NdNiSn (Pnma) by r²SCAN => mean interband ε2 from 800 to 2500 nm 22
Ir2Cu (P-3m1) by r²SCAN => mean interband ε2 from 800 to 2500 nm 68
Pr3Al4Si6 (P-3m1) by r²SCAN => mean interband ε2 from 800 to 2500 nm 23
Pd6Zn5In (Cmmm) by r²SCAN => mean interband ε2 from 800 to 2500 nm 17
Ni2TiGe (P63/mmc) by r²SCAN => mean interband ε2 from 800 to 2500 nm 23
Ba3InAlGe2 (Imm2) by r²SCAN => mean interband ε2 from 800 to 2500 nm 9.9
NiAsTe (Pmn21) by r²SCAN => mean interband ε2 from 800 to 2500 nm 25
Hf2ZrPd9 (P4/mmm) by r²SCAN => mean interband ε2 from 800 to 2500 nm 9.0
Pd9ZnIn2 (P4/mmm) by r²SCAN => mean interband ε2 from 800 to 2500 nm 31
Ta2V3Mn (R-3m) by r²SCAN => mean interband ε2 from 800 to 2500 nm 33
Y6P2Te3S (C2/m) by r2SCAN+rVV10 => mean interband ε2 from 800 to 2500 nm 12
LaRh2IrAl4 (R-3m) by r²SCAN => mean interband ε2 from 800 to 2500 nm 28
Au6ZnGe2 (C2/m) by r²SCAN => mean interband ε2 from 800 to 2500 nm 50
Ti2MnCoIr2Ga2 (P-4m2) by r²SCAN => mean interband ε2 from 800 to 2500 nm 25
La4AgIn3 (P4/mmm) by r²SCAN => mean interband ε2 from 800 to 2500 nm 37
Ca3Zn2Sn4 (C2/m) by r²SCAN => mean interband ε2 from 800 to 2500 nm 15
Rh2PtZn (Cm) by r²SCAN => mean interband ε2 from 800 to 2500 nm 67
Ca3GaGe3 (Imm2) by r²SCAN => mean interband ε2 from 800 to 2500 nm 15
Sc5MgZn6 (Immm) by r²SCAN => mean interband ε2 from 800 to 2500 nm 21
Ta3Mn2Ru (P4/mmm) by r²SCAN => mean interband ε2 from 800 to 2500 nm 25
Rh6Ga5Si (Immm) by r²SCAN => mean interband ε2 from 800 to 2500 nm 17
Sc2Al3Ge (R-3m) by r²SCAN => mean interband ε2 from 800 to 2500 nm 37
Sc4CoAu (C2/c) by r²SCAN => mean interband ε2 from 800 to 2500 nm 33
Cu2Ag8In (C2/m) by r²SCAN => mean interband ε2 from 800 to 2500 nm 19
LaZn2Sb2 (Cmcm) by r²SCAN => mean interband ε2 from 800 to 2500 nm 25
Ti5Re4Rh (P4/mmm) by r²SCAN => mean interband ε2 from 800 to 2500 nm 43
SnGeP2 (Ima2) by r²SCAN => mean interband ε2 from 800 to 2500 nm 9.5
NbPd2Se3 (P21/m) by r2SCAN+rVV10 => mean interband ε2 from 800 to 2500 nm 12
BaRh2P4 (I4/mmm) by r²SCAN => mean interband ε2 from 800 to 2500 nm 19
La2Ir4ZnSn3 (P-4m2) by r²SCAN => mean interband ε2 from 800 to 2500 nm 28
hexagonal close-packed Na by r²SCAN => mean interband ε2 from 800 to 2500 nm 0.30
Zr4AlSi (P4/mcc) by r²SCAN => mean interband ε2 from 800 to 2500 nm 33